Simulation summary

- cristobalite-like GeSe2 [I-42d], B_Ge center: r²SCAN+rVV10 distance from the B atom to its nearest neighbour, Se (charge +1) 1.93 Å, displacement of the B atom from the lattice site (charge +1) 0.65 Å, distance from the B atom to its nearest neighbour, Se (charge 0) 2.04 Å, displacement of the B atom from the lattice site (charge 0) 0.19 Å, distance from the B atom to its nearest neighbour, Se (charge -1) 2.05 Å, displacement of the B atom from the lattice site (charge -1) 0.02 Å
- orthorhombic GeSe, B_i center: hybrid DFT (HSE06) (remark: this charge state isn't settled) distance from the B atom to its nearest neighbour, Se (charge +3) 2.07 Å, distance from the B atom to its nearest neighbour, Se (charge +1) 2.04 Å, distance from the B atom to its nearest neighbour, Se (charge 0) 2.05 Å